Within ωB97X-D3(BJ), gaseous GeH3Br⁻ (doublet, anion of: bromogermane) is found to have a maximum H-Ge-H angle of 105 deg.

Within ωB97X-D3(BJ), gaseous GeH3Cl⁺ (doublet, cation of: chlorogermane) is found to have a maximum H-Ge-H angle of 126 deg.

Within ωB97X-D3(BJ), gaseous GeH3(CF3)⁻ (doublet, anion of: (trifluoromethyl)germane) (remark: the ion is at best metastable) is found to have a maximum H-Ge-H angle of 103 deg.